Simulation summary

SiF₃N(CH₃)₂* → N(CH₃)₂* + SiF₃* step on the Ni/Si-terminated NiSi(010) slab (bulk axes ordered b < a < c) / rev-vdW-DF2 / N-Si bond length in the transition state (breaking bond): 1.93 Å / abs(ν_imag) at the TS, rigid slab: 65 cm⁻¹ / net Bader charge on the adsorbate in the activated complex: -0.45 e / E_ZPE(TS) − E_ZPE(IS): -0.02 eV
the reaction SiH3N(CH3)2* → N(CH3)2* + SiH3* on Si-terminated tetragonal WSi2(112) precovered with 6.4 Br per nm², 1.24 nm² cell / rev-vdW-DF2 (remark: the layer has a lower arrangement that the search missed; the surface itself rearranges) / N-Si bond length in the transition state (breaking bond): 2.35 Å / abs(ν_imag) at the TS, rigid slab: 85 cm⁻¹ / net Bader charge on the adsorbate in the activated complex: -0.48 e / E_ZPE(TS) − E_ZPE(IS): 0.04 eV